DFT results

| Formula | Symmetry | Method | Remark | Highest optical phonon frequency at Γ [1/cm] |
|---|---|---|---|---|
| Ga2ZnLa2 | #12 | PBEsol | without LO-TO splitting | 193 |
| PtMoHf2Si2 | #26 | MACE-MPA-0 (machine-learned potential) | without LO-TO splitting | 374 |
| VCr8 | I4/mmm | MACE-MPA-0 (machine-learned potential) | without LO-TO splitting | 327 |
| PtNi2Sn4 | R-3m | PET-OMat-S (machine-learned potential) | without LO-TO splitting | 195 |
| Al2CuPd6 | #69 | PBEsol | without LO-TO splitting | 319 |
| Zn3Mg2SSe4 | #44 | PET-OMat-S (machine-learned potential) | without LO-TO splitting | 351 |
| Cd3MgS3Se | #8 | PET-OMAD-S (machine-learned potential) | without LO-TO splitting | 322 |
| Sc5SbSe5 | #12 | MACE-MPA-0 (machine-learned potential) | without LO-TO splitting | 276 |